Calculations on FeC2O4·2H2O (C2/c) with hybrid DFT (HSE06) yield a calculated smallest direct band-gap energy Eg,dir of 2.76 eV.
With revTPSS, we obtain for PdAg2 (P-3m1) a net magnetic moment μ of 0.00 μB/atom.